DFT results

At the r²SCAN level, Lu2O2Te (space group P-3m1, #164) shows a theoretical minimum direct energy gap of 0.795 eV.
According to PBEsol, GeSi2 (space group Imma, #74) has a theoretical minimum direct energy gap of 0.844 eV.